First-principles data

Task: estimate the PBEsol on rescaled r2SCAN geometries result for a suspended (0001)-oriented film, 0.19 nm in thickness, of Pd₂Si (P-62m, No. 189) (1-atomic-layer film, top and bottom Pd/Si-terminated, cut placed 1.75 Å above the next Pd/Si plane, 300 K, transport direction [1-100]) (remark: not checked against measurements).
Answer: ratio to the bulk's conductivity (at the same constant relaxation time) 4.29